Calculations on the neutral copper vacancy (site 1 of 3) in Sn3GaCu4Sr2 [No. 115] (30-atom cell, μi = μi(pure element)) with HSE06 (remark: doubtful: it includes the strain energy of another functional's geometry) yield a formation enthalpy of 0.69 eV.

Calculations on the (110) surface of Nb2VAu [P4/mmm] (9.1 Å film) with r2SCAN yield a vacuum work function of 4.34 eV.